First-principles data

Within Stillinger-Weber (force field), Cd₃HgSe₄ (Pmm2) is found to have a modulus of rigidity (Hill average) of 27.74 GPa, a Young's modulus (Voigt–Reuss–Hill average) of 70.88 GPa, an isotropic Poisson ratio (VRH) of 0.277, a polycrystalline longitudinal elastic wave velocity v_l of 3.758 km s⁻¹, a polycrystalline shear wave velocity of 2.086 km s⁻¹ and an elastic-constant Debye temperature T_D of 228.4 K.
Mg₂Au₂Ga (Immm) was studied in PET-OMat-S (machine-learned potential), where its modulus of rigidity (Hill average) equals 25.50 GPa, its Young's modulus (Voigt–Reuss–Hill average) equals 68.94 GPa, its isotropic Poisson ratio (VRH) equals 0.352, its polycrystalline longitudinal elastic wave velocity v_l equals 3.571 km s⁻¹, its polycrystalline shear wave velocity equals 1.707 km s⁻¹ and its elastic-constant Debye temperature T_D equals 212.5 K.
TiMnPtZn (I-4m2) was studied in MACE-MPA-0 (machine-learned potential) (remark: doubtful), where its modulus of rigidity (Hill average) equals 39.67 GPa, its Young's modulus (Voigt–Reuss–Hill average) equals 109.9 GPa, its highest zone-center phonon frequency of the computed cell equals 234.1 cm^-1, its isotropic Poisson ratio (VRH) equals 0.385, its polycrystalline longitudinal elastic wave velocity v_l equals 4.537 km s⁻¹ and its polycrystalline shear wave velocity equals 1.963 km s⁻¹.
KMg₄As₃ (R3̄m) was studied in MACE-MPA-0 (machine-learned potential), where its modulus of rigidity (Hill average) equals 17.04 GPa, its Young's modulus (Voigt–Reuss–Hill average) equals 43.56 GPa, its C11 equals 74.27 GPa, its C12 equals 37.41 GPa, its C13 equals 15.00 GPa and its C33 equals 38.23 GPa.
Ni2AuZn (P4/mmm) was studied in PET-OMat-S (machine-learned potential), where its modulus of rigidity (Hill average) equals 47.71 GPa, its Young's modulus (Voigt–Reuss–Hill average) equals 129.7 GPa, its C11 equals 206.6 GPa, its C12 equals 106.3 GPa, its C13 equals 146.2 GPa and its C33 equals 175.7 GPa.
Ba₃Mg₂Cu₂Bi₄ (P3̄m1) was studied in r²SCAN, where its modulus of rigidity (Hill average) equals 26.39 GPa, its Young's modulus (Voigt–Reuss–Hill average) equals 64.78 GPa, its C11 equals 80.07 GPa, its C12 equals 25.78 GPa and its C13 equals 21.01 GPa.
GeCO₄ (I4̄) was studied in optB88-vdW, where its modulus of rigidity (Hill average) equals 36.38 GPa, its Young's modulus (Voigt–Reuss–Hill average) equals 91.93 GPa, its C11 equals 116.4 GPa, its C12 equals 11.13 GPa, its C13 equals 59.64 GPa and its C33 equals 102.7 GPa.
Within r²SCAN, K₂MgCl₂I₂ (I4/mmm) (at 1.5 GPa) is found to have a modulus of rigidity (Hill average) of 13.44 GPa, a Young's modulus (Voigt–Reuss–Hill average) of 34.79 GPa, a C11 of 53.70 GPa, a C12 of 22.00 GPa and a C13 of 14.06 GPa.
Within MACE-MPA-0 (machine-learned potential), CrPd₅Te (P4/mmm) is found to have a modulus of rigidity (Hill average) of 42.96 GPa, a Young's modulus (Voigt–Reuss–Hill average) of 114.4 GPa, an isotropic Poisson ratio (VRH) of 0.332, a polycrystalline longitudinal elastic wave velocity v_l of 4.162 km s⁻¹, a polycrystalline shear wave velocity of 2.089 km s⁻¹ and an elastic-constant Debye temperature T_D of 270.5 K.
Within PET-MAD-S 1.6 (machine-learned potential), MgAu₅Zn₂ (I4/mmm) is found to have a modulus of rigidity (Hill average) of 21.07 GPa, a Young's modulus (Voigt–Reuss–Hill average) of 59.36 GPa, a C11 of 141.5 GPa, a C12 of 83.79 GPa, a C13 of 99.73 GPa and a C33 of 125.2 GPa.
Within MACE-MPA-0 (machine-learned potential), Zn₈SeTe₇ (Fmm2) is found to have a modulus of rigidity (Hill average) of 20.81 GPa, a Young's modulus (Voigt–Reuss–Hill average) of 54.29 GPa, an isotropic Poisson ratio (VRH) of 0.305, a polycrystalline longitudinal elastic wave velocity v_l of 3.722 km s⁻¹, a polycrystalline shear wave velocity of 1.973 km s⁻¹ and an elastic-constant Debye temperature T_D of 213.6 K.
HgZn₃SSe₃ (Cm) was studied in PET-OMat-S (machine-learned potential), where its modulus of rigidity (Hill average) equals 24.15 GPa, its Young's modulus (Voigt–Reuss–Hill average) equals 63.06 GPa, its isotropic Poisson ratio (VRH) equals 0.305, its polycrystalline longitudinal elastic wave velocity v_l equals 3.896 km s⁻¹, its polycrystalline shear wave velocity equals 2.062 km s⁻¹ and its elastic-constant Debye temperature T_D equals 236.8 K.